OH-terminated amorphous HfO2 (6.7 OH nm⁻²), C atom (bonded to O and 2 C, and to O of the surface) of intact adsorbed acetone, adsorbate coverage of 0.84 per nm² by PBEsol ΔSCF on r²SCAN+rVV10 geometries (remark: its lab check passed, but had no case like this; one small patch, and a learned potential made the glass; a bond of the surface opens) -> core-level C 1s binding energy (from the vacuum level of the adsorbate-free surface, calibrated to one measured line) 292.52 eV
pristine Mo(110), MoOCl4 adsorbed on a full inhibitor layer of acetic acid (bound by AcOH → C2H3O* + O* + ½ H2; 3.9 per nm²), less one molecule per cell,, 1.54 nm² of surface per supercell by transition-state theory on optB88-vdW//r²SCAN+rVV10 (remark: not checked against measurements; with estimated vibrations) -> Arrhenius activation energy of molecular desorption (400 °C) 3.07 eV, log10 of the rate constant of molecular desorption in s⁻¹ (250 °C) -12.1, log10 of the rate constant of molecular desorption in s⁻¹ (400 °C) -5.4, log10 of the rate constant of molecular desorption in s⁻¹ (550 °C) -1.3
InGaZnO4 (P2/m), Mg on Zn's site next to a vacancy of O, with its cations ordered, on the O site with 3 In + 1 Zn neighbours at a mean 2.12 Å, net spin 1 μB at charge +1 and 0 μB at charge 0, in a metastable form at charge 0 by r²SCAN + one-dimensional multiphonon theory with HSE06 coupling (remark: one charge is never the lowest (negative U); the pair isn't bound at some charges; near or past the s-wave limit, so it only shows fast capture; such values missed their lab check badly, and real capture can be far faster) -> direct multiphonon capture cross-section at 300 K (electron capture at charge +1) 5.8e-14 cm²
orthorhombic Ni5Al3 (Cmmm), point defect V_Ni, a < b setting by GGA-PBEsol (remark: the same calculation in r2SCAN missed its lab check on diffusion in compounds) -> migration barrier (along c) 1.92 eV, activation energy of diffusion, formation plus migration (along c, stoichiometric crystal at 300 °C) 2.93 eV
OH-terminated SiO2(101) (α-cristobalite, single silanols, 4.9 OH nm⁻²), etch step (*O)3SnF + HCl(g) → (*O)2SnClF···*OH (HCl adding across the Sn-O back bond; Sn in place of the reacting Si atom), simulation box with 1.63 nm² in-plane area by transition-state theory on r²SCAN+rVV10 (remark: this method missed its lab check on barriers) -> log10 of the rate of crossing the barrier in s⁻¹ (from the gas at 1 Torr, per free site, 600 °C) 4.1, log10 of the rate constant of crossing the barrier in s⁻¹ (from the adsorbed state, 25 °C) 9.2, log10 of the rate constant of crossing the barrier in s⁻¹ (from the adsorbed state, 250 °C) 10.4, log10 of the rate constant of crossing the barrier in s⁻¹ (from the adsorbed state, 600 °C) 11.1
additional O atom in a-WN, one simulated sample, most stable site, local environment of W at 2.08, 2.10, 2.12 and 2.18 Å, neglecting zero-point motion by r²SCAN (remark: not checked against measurements; a learned potential made the glass) -> solution energy at the most stable site (per atom, from triplet O2 gas) -2.90 eV
gas-phase reaction SiCl3(CH2CH2CH3) + Si(NH2)3 → SiCl2(CH2CH2CH3) + SiCl(NH2)3, second reactant: a molecular model of a K centre, which is a threefold Si with an unpaired electron; surface modeled: silicon nitride by ωB97X-D3(BJ) -> Si-Cl distance (reacting bond in the first reactant) 2.04 Å, Si-Cl Mayer bond order (reacting bond in the first reactant) 1.20, Hirshfeld charge on the Si in the first reactant 0.36 e
displacement of one H2O from [Ce(HO2)(H2O)6]²⁺(aq) by HO2⁻(aq) to form [Ce(HO2)2(H2O)5]⁺(aq), ligand, in any protonation state: peroxide by ωB97M-V/SMD//B3LYP-D4 with no outer waters (remark: this method missed its lab check; the method's mean absolute error on like measurements is 8.1 log units) -> log10 of the binding constant at 25 °C 10.4, standard Gibbs energy of reaction at 25 °C -59.6 kJ/mol
amorphous Ga-Zn-O with Ga:Zn = 1:2, Ga atom (neighbours O at 1.81, 1.86 and 1.87 Å; nearest metal Ga at 2.88 Å; 1.9 Å from the defect) at an O vacancy (charge +1; the missing O was bonded to 3 Ga; nearest metals Ga at 1.6 Å, Ga at 1.9 Å, Ga at 2.4 Å, Zn at 3.5 Å and Zn at 3.7 Å) by HSE06 on r²SCAN geometries (remark: a learned potential made the glass; this form is never the stable one in HSE06) -> net s spin on the atom (in its PAW sphere) 0.048 electrons, net p spin on the atom (in its PAW sphere) 0.080 electrons, net d spin on the atom (in its PAW sphere) 0.016 electrons
β-Si3N4(0001) with 6.0 NH2 and 6.0 NH per nm², etch step (*N)2(*NH)SiF + HF(g) → (*N)2SiF2···*NH2 (HF adding across the Si-N back bond (to *NH); biaxially strained by -2%), 1.44 nm² cell by r²SCAN+rVV10 -> change in the cell's outward dipole (with the products adsorbed, from the surface before the step) -0.15 e Å
gas-phase electron-impact dissociative ionization e + Rh(CO)4 → Rh(CO)3⁺ + CO + 2e by ωB97M-V//ωB97X-D3(BJ) (remark: not checked against measurements; far from the other functionals) -> thermochemical threshold energy at 0 K 8.10 eV
orthorhombic LaNi2Al3 (Cmcm), r2SCAN-optimized geometry, lattice parameters a > b > c by r²SCAN with spin–orbit coupling + Boltzmann transport with a constant mean free path (remark: the same calculation in r2SCAN missed its lab check; the mean Hall coefficient's sign depends on the scattering that is assumed) -> ordinary weak-field Hall coefficient at 295 K (negative if electron-like) (field along a) 3.60 ×10⁻¹⁰ m³/C, ordinary weak-field Hall coefficient at 295 K (negative if electron-like) (field along b) 2.29 ×10⁻¹⁰ m³/C, ordinary weak-field Hall coefficient at 295 K (negative if electron-like) (field along c) -6.73 ×10⁻¹⁰ m³/C, ordinary weak-field Hall coefficient at 295 K (negative if electron-like) (averaged over directions) -0.279 ×10⁻¹⁰ m³/C